Computed values

crystal	space group	case	theory	result	measured
monoclinic Au1 Co1 Cu1 Se3	C2/m, monoclinic	-	r2SCAN+rVV10	density 7.69 g/cm³; energy above competing phases 113 meV/atom; cohesive energy 3.66 eV/atom; states at Fermi level 0.28 per eV per atom	-
Cs3Au3Sn2	R-3m	-	r²SCAN	density 6.31 g/cm³; cohesive energy 2.72 eV/atom; states at Fermi level 0.094 per eV per atom	-
Sr2CoN	I4/mcm	-	GGA-PBEsol	density 4.34 g/cm³; energy above competing phases -18 meV/atom; states at Fermi level 0.66 per eV per atom	-
rhombohedral Hf1 Ni1 O3	R3c, rhombohedral	-	r2SCAN+U	density 8.43 g/cm³	-
Y2Ti2O7	P21	-	r²SCAN	density 4.98 g/cm³; energy above competing phases -19 meV/atom; cohesive energy 7.06 eV/atom	Y2Ti2O7 (pyrochlore, Fd-3m): density 5.03 g/cm³ (directly measured density)
Al6ON3	P3m1	-	r²SCAN	density 2.78 g/cm³; energy above competing phases 263 meV/atom; cohesive energy 5.14 eV/atom; states at Fermi level 0.13 per eV per atom	-
V2Cr2C3	R-3m	-	r²SCAN	density 6.02 g/cm³; energy above competing phases 40 meV/atom; cohesive energy 5.90 eV/atom; states at Fermi level 0.48 per eV per atom	-
trigonal Ir1 Se6 Sn1 Te1	P3̄1c, trigonal	-	r2SCAN+rVV10	density 6.76 g/cm³; energy above competing phases 15 meV/atom; cohesive energy 3.59 eV/atom; states at Fermi level 0.39 per eV per atom	-
triclinic Ba1 Ge2 Hg1 O6	P1̄, triclinic	-	r²SCAN	density 6.29 g/cm³; energy above competing phases 42 meV/atom; cohesive energy 4.58 eV/atom	-
orthorhombic Ba3 C4 Os2	Cmmm, orthorhombic	-	r²SCAN	density 6.49 g/cm³; cohesive energy 5.67 eV/atom; states at Fermi level 0.714 per eV per atom	-
monoclinic Ge1 Mn2 Se6 Ta1	Pm, monoclinic	-	r2SCAN+rVV10	density 6.19 g/cm³; energy above competing phases 35 meV/atom; cohesive energy 4.26 eV/atom; states at Fermi level 0.13 per eV per atom	-
tetragonal Si1 W2	I4/mcm, tetragonal	-	r²SCAN	density 15.20 g/cm³; cohesive energy 7.00 eV/atom; states at Fermi level 0.537 per eV per atom	-
cubic Ni1 Pt1	Pm3̄m, cubic	-	GGA-PBEsol	density 16.53 g/cm³; energy above competing phases 83 meV/atom; states at Fermi level 1.54 per eV per atom	-
orthorhombic Ca1 Mn1 N3 Ti1	Pmmn, orthorhombic	-	r²SCAN	density 4.39 g/cm³; energy above competing phases -6 meV/atom; cohesive energy 5.36 eV/atom	-
monoclinic C1 Cu2 Sc1 W1	C2/m, monoclinic	-	r²SCAN	density 9.31 g/cm³; energy above competing phases 59 meV/atom; cohesive energy 5.72 eV/atom; states at Fermi level 0.30 per eV per atom	-
hexagonal Au2 Mn1 Sn3	P6₃/mmc, hexagonal	-	r²SCAN	density 10.03 g/cm³; energy above competing phases 52 meV/atom; cohesive energy 3.43 eV/atom; states at Fermi level 0.37 per eV per atom	-
tetragonal H1 Mn1 N1	P4/nmm, tetragonal	-	r2SCAN+rVV10	density 3.90 g/cm³; energy above competing phases 84 meV/atom; cohesive energy 3.97 eV/atom	-
CoSbF6	P-1	-	r2SCAN+U+rVV10	density 4.33 g/cm³; energy above competing phases 57 meV/atom	-
cubic Fe4 Sc1 Zr1	F4̄3m, cubic	-	r²SCAN	density 6.76 g/cm³; energy above competing phases -11 meV/atom; cohesive energy 4.94 eV/atom; states at Fermi level 0.34 per eV per atom	-
Cr8B	Pmmn	-	r²SCAN	density 6.65 g/cm³; energy above competing phases 14 meV/atom; cohesive energy 3.87 eV/atom; states at Fermi level 0.24 per eV per atom	-
tetragonal Ge2 W1	I4/mmm, tetragonal	spin-paired calculation	r²SCAN	density 12.10 g/cm³; cohesive energy 5.12 eV/atom; states at Fermi level 0.194 per eV per atom	Ge2 W1 (MoSi2 type, I4/mmm): density 12.1 g/cm³ (X-ray density, Ge-rich limit of homogeneity range, X-ray powder diffraction)
MgBe2AlP3	P63mc	-	r²SCAN	density 2.40 g/cm³; cohesive energy 3.85 eV/atom	-
triclinic O6 Sc2 Si1 Sr1	P1̄, triclinic	-	r²SCAN	density 3.79 g/cm³; cohesive energy 6.65 eV/atom	-
orthorhombic Al2 S5 Sr1 Zn1	Pna2₁, orthorhombic	-	r²SCAN	density 2.75 g/cm³; energy above competing phases 102 meV/atom; cohesive energy 4.24 eV/atom	-
monoclinic Fe1 Mo1 O6 Y2	P2₁/c, monoclinic	-	r2SCAN+U	density 5.93 g/cm³; energy above competing phases 29 meV/atom	-
monoclinic Ag2 Ir1 O6 W1	P2₁/m, monoclinic	-	r²SCAN	density 7.37 g/cm³; energy above competing phases 126 meV/atom; cohesive energy 4.93 eV/atom	-
monoclinic F12 Fe3 Mn1	C2/c, monoclinic	-	r2SCAN+U	density 3.72 g/cm³; energy above competing phases 14 meV/atom	-
orthorhombic Ga1 N5 Y4	Cmc2₁, orthorhombic	-	r²SCAN	density 5.80 g/cm³; energy above competing phases 79 meV/atom; cohesive energy 5.95 eV/atom	-
tetragonal B1 Ni1 O4 Si1	I4̄, tetragonal	-	r2SCAN+U	density 3.89 g/cm³; energy above competing phases 245 meV/atom	-
rhombohedral Cr1 W4	R3̄m, rhombohedral	-	r²SCAN	density 17.31 g/cm³; energy above competing phases 113 meV/atom; cohesive energy 6.96 eV/atom; states at Fermi level 0.45 per eV per atom	-
monoclinic Cu2 Pt1 Ti1	P2₁/m, monoclinic	-	r²SCAN	density 11.28 g/cm³; cohesive energy 5.03 eV/atom; states at Fermi level 0.454 per eV per atom	-
tetragonal Ba1 O4 Sr1 Zr1	P4̄2₁m, tetragonal	-	r²SCAN	density 5.56 g/cm³; energy above competing phases 31 meV/atom; cohesive energy 6.37 eV/atom	-